Formula, Symmetry, System, Theory, Remark, Result
ScAl7N8, Cm, "C on N's site, an ordered alloy, on the 4b site with 3 Al + 1 Sc neighbours at a mean 1.91 Å", G0W0 from r2SCAN + r2SCAN relaxation energies, the host's gap may be too narrow; not converged with the cell's size; not checked against measurements, acceptor level (0/−) above Ev 2.83 eV
O3* → O2* + O* on Ru(0001) precovered with 9.8 O/nm², -, 1.02 nm² cell, harmonic transition-state theory on RPBE//rev-vdW-DF2, an adsorbed state may be short-lived; it may split as it lands; no saddle was found on the path, log10 of the rate constant of the forward reaction in s⁻¹ at 200 °C 13.0; log10 of the rate constant of the forward reaction in s⁻¹ at 300 °C 13.1; log10 of the rate constant of the forward reaction in s⁻¹ at 400 °C 13.1